[rev-vdW-DF2] reaction Ti(N(CH3)2)2Cl2* → Ti(N(CH3)2)2Cl* + Cl* on Al-terminated Al3Ti(110) precovered with 8.6 C per nm², slab area 1.4 × 10⁻¹⁴ cm² per cell (remark: this method puts whole depositions too far uphill; the surface itself rearranges; the layer rearranges into a lower form than its reference; it may split as it lands; the layer rearranges into a higher form than its reference, and a lower one may exist; an adsorbed state may be short-lived; the layer has a lower arrangement that the search missed; may include a further rebuilding of the surface): reaction energy with each species adsorbed separately = -0.88 eV
[r2SCAN] InAl₃P₄ (P4̄3m), Re_Al center, ordered alloy: distance between Re and its nearest neighbor P in the -1 charge state = 2.33 Å, distance of the Re atom from the lattice site, charge -1 = 0.04 Å
[LDA] Sc,W-codoped polar orthorhombic Hf₀.₅Zr₀.₅O₂ (Pca2₁) with 6.25% Sc and 3.12% W on the cation sites, σ = 0, Zr₁₅Hf₁₄Sc₂WO₆₄ SQS (one configuration), homogeneous P reversal through Pbcm, O anions traversing the metal planes (remark: not checked against measurements): barrier height for polarization switching = 147.3 meV per formula unit, relative energy of the reversed state (initial state = 0, dopants not redistributed) = 1.7 meV per formula unit, Ps along c (ΔP/2) = 67.3 μC/cm²
[r²SCAN ΔSCF on r²SCAN+rVV10 geometries] wurtzite (B4) ZnO with a bare (101̄0) surface, surface O atom (bonded to 3 Zn, and to Al of the adsorbate; 0.1 Å above the adsorbate-free surface's top heavy atom; O-Zn 1.94 to 2.08 Å, O-adsorbate Al 1.88 Å) beside the adsorbed product of the step AlMe2(OiPr) → AlMe(OiPr)* + Me*, adsorbed at a surface density of 0.75 × 10¹⁴ per cm² (remark: its lab check passed, but had no case like this; the product may have lower forms): O 1s binding energy (referenced to the vacuum level of the adsorbate-free surface, calibrated to one measured line) = 536.05 eV, ΔBE(O 1s) vs. the substrate peak = 0.58 eV, initial-state contribution to the substrate-referenced oxygen 1s binding-energy shift = 0.37 eV, final-state contribution to the O 1s core-level shift relative to the substrate peak = 0.21 eV